DFT results

* TiSnPt₂S₈ (P3m1), neutral tin self-interstitial, 36 atoms/cell: r2SCAN+rVV10 maximum host-atom displacement 0.555 Å